DFT results

With r2SCAN, we obtain for LiZnP (F-43m) a net spin moment of 0.0 μB per atom.
With Meep, on r2SCAN with the gap of HSE06, we obtain for Sr4Mg8In3Ga3Al2N16 (No. 6) (remark: a lower bound) an ER of the wire-grid polarizer (WGP) at 193 nm of 64.4 dB.
Calculations on delafossite CuScO2 (No. 166) with r2SCAN+U yield a formation energy per atom of -2.7 eV/atom.
With HSE06, we obtain for TaCOF7 (No. 8) a calculated bandgap energy of 8.2 eV.
With r2SCAN, we obtain for CaCo2Si2 (No. 139) a shear modulus G of 90 GPa and a Young's modulus E of 217 GPa.
With HSE06, we obtain for Hg2TeI2 (P212121) a calculated bandgap energy of 2.3 eV.
With r2SCAN+rVV10, we obtain for the (310) surface of NbW5B3 (Ima2) a γ_surf of 3.8 J m⁻².
Calculations on the Ti4Nb3Al(110) surface (No. 229) with r2SCAN yield a γ_surf of 2.0 J m⁻².
Calculations on Hf4C3N (No. 166) with r2SCAN yield a shear modulus G of 201 GPa and a Young's modulus E of 476 GPa.
Calculations on Hf3Ti2TaN6 (P63/mmc) with r2SCAN yield a net spin moment of 0.0 μB per atom.
Calculations on LiPd2Be15 (No. 156) with r2SCAN yield a shear modulus G of 129 GPa and a Young's modulus E of 291 GPa.
With r2SCANh, we obtain for YAuO2 (R-3m) a calculated minimum direct energy gap of 3.62 eV, a calculated band gap with SOC of 3.32 eV, a density ρ of 8.04 g/cm3 and a decomposition energy (negative if stable) of 49 meV atom⁻¹.
Calculations on La3AgIn2Se8 (No. 36) with r2SCAN yield a shear modulus G of 26 GPa and a Young's modulus E of 68 GPa.
With r2SCAN, we obtain for NaLi2Ga (No. 225) a formation energy per atom of -0.1 eV/atom.
Calculations on the Ca12Al8Sb15As(001) surface (No. 6) with r2SCAN yield a γ_surf of 0.5 J m⁻².
Calculations on ordered YSe0.2S0.8 (No. 87) with phonons alone in PBEsol, at 300 K yield an electron λ_mfp(300 K) of 4.8 nm.